Computed values

PaTh3C4 [R-3m, no. 166], (01-15) face
functional: r2SCAN+rVV10
specific surface energy: 1.5 J m-2

Fe2GeAs [P21/c, no. 14], (001) face
functional: r2SCAN
specific surface energy: 1.2 J m-2

Mg2InO5B ludwigite, (001) face
functional: r2SCAN+rVV10
specific surface energy: 1.4 J m-2

Hf3Sc3Mg2N8 [C2/m, no. 12], (001) face
functional: r2SCAN
specific surface energy: 1.4 J m-2